| formula | space group | case | method | remark | energy of formation [eV] |
|---|---|---|---|---|---|
| In3Al2NP4 | Cm | V(Al)× defect (next to 1 N), 30-atom cell, from the pure elements | r²SCAN | - | 4.04 |
| CaFe4Al8 | C2/m | neutral N interstitial, 26-atom cell, from the pure elements | MACE-MPA-0 (machine-learned potential) | - | -0.43 |
| B2PSb | R3m | F(i)× defect, 32-atom cell, from the pure elements | LDA | doubtful: it includes the strain energy of another functional's geometry | -0.77 |
| La2Rh3AuGa4 | P-4m2 | neutral H interstitial, 30-atom cell, from the pure elements | HSE06 | doubtful: it includes the strain energy of another functional's geometry | -0.16 |
| MgAg5Ga6 | C2/m | neutral Mg-on-Ag antisite (next to 6 Ag and 6 Ga), 36-atom cell, from the pure elements | r²SCAN | - | -0.36 |
| Nb14WRh | Cmmm | neutral W-on-Nb antisite (site 4 of 6), 32-atom cell, from the pure elements | PBEsol | - | 0.20 |
| La2RhNi8Al | Cmmm | V(La)× defect, 36-atom cell, from the pure elements | HSE06 | doubtful: it includes the strain energy of another functional's geometry | 5.09 |
| YSc5InN7 | R3m | Y(Sc)× defect (site 2 of 5), 42-atom cell, from the pure elements | HSE06 | doubtful: it includes the strain energy of another functional's geometry | 0.74 |